1. Zn$_2$TlRbAs$_2$ [P$\bar{3}$m1]: GGA-PBEsol bulk modulus 38 GPa
2. NiPdPt$_2$Co$_2$ [P4mm]: EAM (force field) C$_{44}$ 92.10 GPa, isotropic Poisson ratio (VRH) 0.364, polycrystalline P-wave velocity 4.476 km/s, speed of sound (shear waves, polycrystal) 2.070 km/s, θ$_D$ from the mean sound velocity 296.0 K
3. Sc$_5$GeSeS$_4$ [C2/m], +2.4% (010) biaxial strain: r²SCAN a-axis length 12.19 Å, unit-cell parameter b 5.221 Å, c lattice constant 7.699 Å, theoretical density 3.607 g/cc, nearest-neighbor distance averaged over all atoms 2.619 Å, minimum first-shell coordination distance d$_{min}$ of Se 2.676 Å
4. O1-NiO$_2$ [P$\bar{3}$m1], initial symmetry C2/m: r²SCAN (remark: doubtful: it includes the strain energy of another functional's geometry) ΔE (vs. P$\bar{3}$m1 phase) -2.51 meV atom⁻¹
5. Ni$_9$Co$_2$Mn [I4/mmm], I4/mmm configuration, 56% heteroatomic pairs: r²SCAN density of states within about 0.4 eV of the Fermi energy 0.863 states/eV per atom, degree of spin polarisation around E$_F$ -67.95 %, maximum local spin moment 3.633 Bohr magnetons, relative energy vs. P4/mmm ordering -1.656 meV atom⁻¹
6. CuCN2 [P63/mmc]: LDA density of states within about 0.2 eV of the Fermi energy 0.714 states/eV per atom
7. C$_{10}$H$_4$Cl$_5$NO$_2$S [P$\bar{1}$], -2% uniaxial strain parallel to [001]: HSE06+D3(BJ) theoretical energy gap 3.26 eV
8. Hf$_3$Sr$_4$O$_{10}$ [I4/mmm], pressure: 15 GPa: GGA-PBEsol harmonic mean of the directional hole effective masses 1.284 m_0
9. Cu$_2$Pd$_3$ [R$\bar{3}$m]: r²SCAN theoretical density 10.83 g/cc, nearest-neighbor distance averaged over all atoms 2.613 Å, a-axis length 2.714 Å, c lattice constant 32.20 Å, mean Pd-site bond distance (CN = 12) 2.700 Å
10. Bi$_2$ZnCdLa$_2$O$_2$ [P$\bar{4}$m2]: BEEF-vdW softest optical mode frequency at q = 0 (negative if unstable) 24.47 cm^-1
11. Pd$_5$Re [Cmmm], -1.2% (001) biaxial strain: r²SCAN average volume per atom 14.6 Å³/atom
12. Sn$_7$Ge$_7$Si$_2$ [P3m1]: LAK (remark: doubtful: it includes the strain energy of another functional's geometry) ΔH$_f$ 0.11 eV atom⁻¹